{"formula": "HfRh₂Al₅", "sg": "I4/mmm", "case": "neutral Hf_Al (13-fold site), supercell size: 40 atoms", "xc": "r2SCAN meta-GGA", "density of states within about 0.4 eV of the Fermi level [states/eV per atom]": 0.369}
{"formula": "LiCa2RuO6", "sg": "P21/c", "xc": "r2SCAN meta-GGA", "lattice constant a [Å]": 5.326, "lattice constant b [Å]": 5.587, "lattice constant c [Å]": 9.178}
{"formula": "Hf5Si3", "sg": "P-31m", "case": "Na substituting for Hf (8-fold site), 1 in 30", "xc": "r2SCAN meta-GGA", "lattice constant a [Å]": 7.859, "lattice constant c [Å]": 5.491, "mean distance from the doped site to its 8 nearest neighbours [Å]": 2.790, "change in volume per atom [%]": 0.140}
{"formula": "Ru₅Co(101̄0) slab", "sg": "R32", "case": "thickness t = 6.6 Å", "xc": "r2SCAN meta-GGA", "net moment [μB per atom]": 0.70}
{"formula": "ordered Mg₀.₂Cd₀.₂Zn₀.₆Te", "sg": "Imm2", "case": "Br_Te (site 4 of 5), dopant: Br, 10%", "xc": "r2SCAN meta-GGA", "lattice constant a [Å]": 4.458, "lattice constant b [Å]": 4.455, "mean distance from the doped site to its 4 nearest neighbours [Å]": 2.733, "change in volume per atom [%]": 0.865}
{"formula": "HfCoAs", "sg": "Pnma", "case": "neutral Hᵢ, supercell size: 24 atoms", "xc": "HISS", "density of states within about 0.4 eV of the Fermi level [states/eV per atom]": 0.281}
{"formula": "CaInVF₆", "sg": "P312", "xc": "HSE06 hybrid DFT", "computed gap between filled and empty levels [eV]": 3.206, "largest spin moment on one atom [μB]": 1.657}
{"formula": "La3CoSn", "sg": "Pm-3m", "case": "Ir substituting for Co, 1 in 8", "xc": "HSE06 hybrid DFT", "remark": "doubtful", "substitution energy [eV]": -1.66}
{"formula": "W₃GeSi₅", "sg": "Fmm2", "xc": "DFT (PBEsol)", "density of states within about 0.4 eV of the Fermi level [states/eV per atom]": 0.149}
{"formula": "Heusler ScNi₂Al(110) slab", "case": "thickness t = 8.5 Å", "xc": "r2SCAN meta-GGA", "work function [eV]": 3.91}
{"formula": "IrSiTe", "sg": "P21/c", "case": "(001) surface, 14.5 Å film", "xc": "DFT (PBEsol)", "surface energy [J/m²]": 1.27}
{"formula": "Ta₃Mo", "sg": "Fm3̄m", "case": "neutral V_Mo, 32-atom cell, Ta-rich growth conditions", "xc": "MS0", "defect formation energy [eV]": 3.47}
{"formula": "Ge₅Si(101̄0) slab", "sg": "P6̄2m", "case": "11.9 Å thick hydrogen-passivated film", "xc": "rev-vdW-DF2", "remark": "doubtful: it includes the strain energy of another functional's geometry", "surface energy relative to the bulk and H2 molecules [J/m²]": 0.517}
{"formula": "In₂HfCl₂Br₄", "sg": "C2/m", "xc": "MACE-MPA-0 (machine-learned potential)", "energy of formation [eV per atom]": -1.38}
{"formula": "Ba₂MgMoO₆", "sg": "Fm3̄m", "case": "S_O, 1 of 24 replaced", "xc": "r2SCAN meta-GGA", "mean distance from the doped site to its 2 nearest neighbours [Å]": 2.313, "change in volume per atom [%]": 3.718}
{"formula": "BeZnS₂", "sg": "Cm", "xc": "r²SCAN+D4", "volume [Å³ per atom]": 16.7}